When interstitial H in amorphous In-Si oxide (In:Si = 14:1) (152-atom sample no. 3, Fermi level at the conduction band minimum, against ½H2) is calculated with HSE06 (relaxed in HSE06) (remark: a learned potential made the glass; not checked against measurements), the formation energy of the energetically most favourable site, charge +1 is -1.56 eV and the ΔE_f(q = -1) at the lowest-energy site, with q = -1 limited to the hydride is 0.57 eV.
When a-Sn-Zn-O (Sn:Zn = 1:1) containing an H_i defect (structure 6, 155 atoms per cell, E_F = E_C, μ = ½E(H2)) is calculated with HSE06 (relaxed in HSE06) (remark: a learned potential made the glass; not checked against measurements; includes a lasting rearrangement of the glass), the formation energy of a hydroxyl with two nearby trapped electrons at the most stable site in charge state -1 is 0.70 eV.